We ran r²SCAN-D4//rev-vdW-DF2 on C18H40Cl2N2Si4 as a crystalline solid (molecular crystal, space group P21/c, 2 formula units per primitive cell) (remark: the same calculation in rev-vdW-DF2 missed its lab check on differences between like compounds) and found that its static energy of sublimation ΔE_sub, phonons and molecular vibrations excluded is 119.2 kJ/mol, its ΔH_sub(298 K) estimated as ΔE_static − 2RT is 114.2 kJ/mol and its D4 vdW part of the vibrationless sublimation energy is 86.7 kJ/mol.
We ran r²SCAN+rVV10 on single Mg atom on unsupported graphene with a six-carbon hole (one ring) functionalized with F, one per rim atom on all 6 rim atoms (where it lands) and found that its Bader charge of Mg is 1.07 e and its d_min(Mg–F) is 2.02 angstrom.
We ran r²SCAN on gadolinium-doped wurtzite GaN (16.7% of cation sites) ((0001) film at +3% biaxial strain, one quasi-random Ga40Gd8N48 cell) (remark: not checked against measurements) and found that its squared thickness-mode coupling factor k_t² is 8.2 %.
When Cu substituting for Ru at the metastable form of the coincidence interface of RuAl(110) with O-terminated α-quartz SiO2(0001) (one solute atom per 1.26 nm², matched at 10:6 surface cells, rotated by 0°, SiO2 strained by 1.1% and -1%) is calculated with PBEsol (remark: the same calculation in r2SCAN missed its lab check; an idealized interface, with no sites tried inside the SiO2; the partner has distorted; the clean interface may be only metastable; the fracture surfaces are metastable; the interface was relaxed in a higher electronic state; the conductor would break within itself first; the bare oxygen-rich face may have a lower form), the ΔW_sep per solute atom (Rice-Wang), solute on the RuAl fracture surface, negative for embrittlement is 0.29 eV.
We ran HSE06 on In on Si's site next to Sn on Si's site in diamond cubic Si (Fd-3m) (charge 0, spin 1/2, about C3v symmetry, nucleus: Si with 4 Si at 2.35 to 2.36 Å, 3.76 Å from the atom with the most spin, mean of 3 alike) (remark: the isotropic part lacks core polarization) and found that its smallest-magnitude principal value of the ²⁹Si hyperfine tensor is -6.25 MHz, its ²⁹Si hyperfine parameter A_2 (principal values ordered by magnitude) is -6.79 MHz and its largest-magnitude principal component of A(²⁹Si) is -19.5 MHz.
When a F dopant on an O site (F_O) in baddeleyite-type HfO2 (threefold O site, charge -1, no free-carrier scattering, 1e20 defects/cm³, averaged over directions) is calculated with PBEsol (partly with r²SCAN force constants) + T-matrix and Boltzmann transport (remark: the same calculation in r2SCAN missed its lab check on dopants that give free carriers; the defect's scattering is probably a little low; the change in the bonds probably reaches beyond the atoms calculated; the host's anharmonic force constants fit less well than usual; sensitive to a small gap between the defect's levels), the reduction in lattice thermal conductivity at room temperature is 15 % and the excess thermal resistivity at room temperature is 14 m K/kW.
We ran r²SCAN on an O atom (bonded to 1 In and 2 Ga; 2.44 Å from the defect) at interstitial H (charge +1; as a hydroxyl; nearest metals Zn at 2.4 Å, Ga at 2.4 Å, In at 2.4 Å, Ga at 2.8 Å and In at 2.8 Å) in non-crystalline In–Ga–Zn oxide with [In]:[Ga]:[Zn] = 1:2:1 (remark: not checked against measurements; a learned potential made the glass; without the cell's charged background, about 0.2 eV higher per unit of positive charge; with the core hole its sign may differ) and found that its O 1s binding energy shift in the initial-state approximation, relative to the O mean in the pristine film is 0.35 eV and its initial-state contribution to the O 1s binding energy shift, referenced to the same atom with no defect present is 0.28 eV.
We ran rev-vdW-DF2 on the reaction Rh(acac)(cod)* + H* → Rh(cod)* + Hacac* on Rh(111) precovered with 10.2 H per nm² (1.57 nm² cell, Hacac: acetylacetone (enol), acac: acetylacetonate, cod: 1,5-cyclooctadiene) (remark: this method missed its lab check on clean surfaces' barriers; the barrier may be too low, as DFT didn't follow the whole path; DFT didn't follow the whole path) and found that its transition-state energy relative to the separately adsorbed reactants is 1.26 eV.
When one HCl molecule in amorphous SiO2 is calculated with transition-state theory on rev-vdW-DF2 on r²SCAN+rVV10 geometries (remark: not checked against measurements; a learned potential made the glass; uncertain by an order of magnitude or more; a real film may be far more permeable), the common logarithm of the infinite-dilution permeability in mol m⁻¹ s⁻¹ Pa⁻¹ at T = 200 °C (median of 5 supercells) is -30.0, the common logarithm of the infinite-dilution permeability in mol m⁻¹ s⁻¹ Pa⁻¹ at T = 400 °C (median of 5 supercells) is -25.6 and the common logarithm of the infinite-dilution permeability in mol m⁻¹ s⁻¹ Pa⁻¹ at T = 900 °C (median of 5 supercells) is -21.0.
We ran optB88-vdW//rev-vdW-DF2 on HI* + Cl* → HCl* + I* on Cu(111) (remark: not checked against measurements) and found that its energy change of the surface reaction, each species adsorbed on its own is -0.46 eV.
We ran harmonic transition-state theory on rev-vdW-DF2 on N2H4* → 2 NH2* on Cp-precovered Ru(0001) (1.3 Cp/nm²) (lateral cell area: 1.59 nm²) (remark: this method missed its lab check on clean surfaces' barriers) and found that its log10 k_f(200 °C) in s⁻¹ is 10.3, its log10 k_f(300 °C) in s⁻¹ is 10.7, its log10 k_f(400 °C) in s⁻¹ is 11.1 and its log10 k_b (s⁻¹ per site, unit coverages) at 300 °C is -6.1.
We ran r²SCAN+rVV10//rev-vdW-DF2 on the reaction Ir(cod)(Cp)* + H* → Ir(cod)* + CpH* on Ir(211) (cod: 1,5-cyclooctadiene) (remark: this method puts whole depositions too far uphill) and found that its energy change of the surface reaction, each species adsorbed on its own is -3.66 eV.
We ran r²SCAN ΔSCF on r²SCAN+rVV10 geometries on a C atom (in C6H13S; bonded to 3 H and C) of reacted HexSH (split into C6H13S (on Zr) and H (on O)) on monoclinic ZrO2(-111) hydroxylated to 4.5 bridged OH groups/nm² (coverage 0.75 per nm²) (remark: its lab check passed, but had no case like this; other products may be lower) and found that its C 1s XPS binding energy referred to the vacuum level of the surface before adsorption and calibrated to a single measured peak is 289.25 eV.
When gaseous SnCl2Br (name: bromodichlorotin) is calculated with ωB97M-V//ωB97X-D3(BJ), the E(cation//cation) − E(cation//neutral) is -0.95 eV and the ΔE_relax (anion, neutral geometry → anion geometry) is -0.75 eV.
We ran BEEF-vdW on rev-vdW-DF2 geometries on an ordered monolayer of the thiol C4H10S (R-SH → RS* + H*, R = butyl, H* on a surface anion) on bare rutile TiO2(110) (5.23 molecules per nm², 2 per cell) (remark: this kind of calculation missed its lab check; sensitive to the slab's thickness; such changes were mostly too negative; not every molecule is bonded to the surface; protons moved, so the layer isn't quite the equation's product) and found that its vacuum level shift ΔE_vac on coating, excluding band bending is -0.89 eV.
We ran CCSD(T)//ωB97X-D3(BJ) on the gas-phase ion-pair formation e⁻ + SrMe → Sr⁺ + CH3⁻ + e⁻ (remark: not checked against measurements) and found that its thermochemical threshold E_th(0 K) is 6.96 eV.